1. SrSc4Zn5 (P4/mmm), (101) surface, 10.0 Å film: DFT-r2SCAN average DOS within approximately ±0.2 eV of the Fermi level 0.934 states/eV per atom
2. Al4Si2SeS (No. 82): HSE12 conduction-band effective mass 0.38 mₑ
3. strontium calcium yttrium oxide (SrCaY4O8) (No. 38): DFT-PBEsol (remark: doubtful) directional harmonic mean hole mass ⟨1/mh*⟩⁻¹ 1.353 mₑ
4. barium gold zinc germanide (BaAuZn2Ge) (No. 107), silver atom occupying a gold lattice site (AgAu), 1 in 5: DFT-r2SCAN average DOS within approximately ±0.4 eV of the Fermi level 0.362 states/eV per atom
5. Ti3RuZn2 intermetallic, (101)-oriented slab, about 9 Å thick ({310} on the underlying cubic axes), with Zr for the outermost Ti: DFT-HSE06 average DOS within approximately ±0.2 eV of the Fermi level 0.329 states/eV per atom, spin polarization near EF -42.85 %
6. niobium molybdenum oxide (Nb2Mo2O11) (No. 166): MACE-MPA-0+D3(BJ) (machine-learned potential) arithmetic mean of the Voigt and Reuss shear moduli 28.76 GPa, modulus of elasticity (Hill average) 72.78 GPa, elastic stiffness coefficient c11 131.3 GPa, elastic stiffness coefficient c12 45.49 GPa, elastic stiffness coefficient c13 28.83 GPa, elastic stiffness coefficient c33 52.13 GPa
7. Zr7C2N5 (No. 2), phosphorus atom occupying a nitrogen lattice site (PN) (site 1 of 3), 1 in 10: DFT-r2SCAN unit-cell edge length a 3.308 angstrom, lattice parameter b 5.732 angstrom, lattice constant c 9.926 angstrom, ⟨dNN⟩ (dopant site, 6-fold coordination) 2.477 angstrom, change in average atomic volume 3.659 %
8. CoPt2Cu2 intermetallic (No. 166): DFT-PBEsol elastic stiffness coefficient c13 139.2 GPa, elastic stiffness coefficient c33 357.8 GPa, elastic stiffness coefficient c44 75.84 GPa, largest single-site spin moment (m_max) 1.879 Bohr magnetons, νH 0.313, longitudinal acoustic velocity (polycrystalline average) 4.862 km/s
9. Ru2O5 (C2/c), P substituting for O (site 2 of 3), 1 in 20: DFT-r2SCAN average DOS within approximately ±0.4 eV of the Fermi level 0.609 states/eV per atom
10. Sn2CdTeS2 (Cmcm): DFT-HSE06 computed band gap 0.0 eV
11. PtCu3 intermetallic (No. 221): SOGGA average DOS within approximately ±0.4 eV of the Fermi level 0.503 states/eV per atom
12. Al2AsN (Cm): SG4 optical transition energy (median) 4.502 eV, mixing energy relative to AlN and AlAs in the P63mc structure 181.1 meV per atom
13. Cd3PCl3 (No. 6), zinc atom occupying a cadmium lattice site (ZnCd) (site 2 of 3), 1 in 12: DFT-HSE06 substitution energy E_sub -0.2 eV
14. TiFe2Ir intermetallic (No. 216), silver atom occupying an iridium lattice site (AgIr), 1 in 8: DFT-PBEsol substitution energy E_sub 2.0 eV
15. MgCdSSe (No. 123), gold atom occupying a magnesium lattice site (AuMg), 1 in 8: MS-PBEl (remark: doubtful: it includes the strain energy of another functional's geometry) substitution energy E_sub 4.0 eV
16. yttrium trifluoride (No. 165), (0001) face, 3.5 Å film: DFT-HSE06 computed band gap 8.4 eV